| formula | space group | system | method | remark | result |
|---|---|---|---|---|---|
| Al2GeSiO7 | Cm, monoclinic | F at the O position (F(O)) (site 5 of 5), with 14.3% fluorine | GGA-PBEsol | - | M_tot per cell 1 Bohr magnetons |
| Lu4S5O | C2 | As substituting for S (site 3 of 3), 20% As | GGA-PBEsol | - | M_tot per cell 0.928 Bohr magnetons; largest on-site spin moment 0.327 Bohr magnetons |
| GaBP2 | R3m, rhombohedral | neutral vacancy on the B sublattice (V(B)), biaxially strained by +1.6% in the (0001) plane ({111} in cubic notation), cell of 28 atoms | LDA | doubtful | M_tot per cell 0.000 Bohr magnetons; largest on-site spin moment 0.000 Bohr magnetons |
| Li3TaO4 (lithium orthotantalate) | Pmn21, orthorhombic | neutral Ta self-interstitial (Ta(i)), 32 atoms per supercell | r²SCAN | - | M_tot per cell 1 Bohr magnetons; largest on-site spin moment 0.326 Bohr magnetons |
| filled skutterudite SrFe4Sb12 | - | Ru at the Fe position (Ru(Fe)), with 25% ruthenium | revPBE | - | M_tot per cell 1.968 Bohr magnetons; largest on-site spin moment 0.874 Bohr magnetons |
| MnTe (manganese telluride) | P63/mmc, hexagonal | I at the Te position (I(Te)), sublattice concentration 1/16 | LDA | doubtful | M_tot per cell 39.8 Bohr magnetons; largest on-site spin moment 2.892 Bohr magnetons |
| HfSnS2Se2 | P3m1, trigonal | F at the S position (F(S)) (next to 3 Hf), sublattice concentration 1/8 | r2SCAN+rVV10 | doubtful | M_tot per cell 0.250 Bohr magnetons; largest on-site spin moment 0.024 Bohr magnetons |
| 2H-tungsten diselenide | P63/mmc, hexagonal | neutral vacancy on the W sublattice (V(W)), 24 atoms per supercell | LDA | doubtful: the moment doesn't fit the electron count, so bands are partly filled on this k-mesh | M_tot per cell 0.722 Bohr magnetons; largest on-site spin moment 0.073 Bohr magnetons |